orthorhombic HfTiGe$_{2}$O$_{8}$ in Pmmm, no. 47 was studied in r²SCAN, where its V/N equals 10.4 Å³/atom.

Mg5ZnO6 in P-6m2 (at 8 GPa) was studied in PBEsol, where its V/N equals 10.5 Å³/atom.

tetragonal CaIrSn in P4/nmm, no. 129 (+3% biaxial strain in the (001) plane) was studied in r2SCAN+SOC, where its V/N equals 24.0 Å³/atom.

orthorhombic VPd in Pmma, no. 51 was studied in PET-OMAD-S (machine-learned potential), where its V/N equals 13.6 Å³/atom.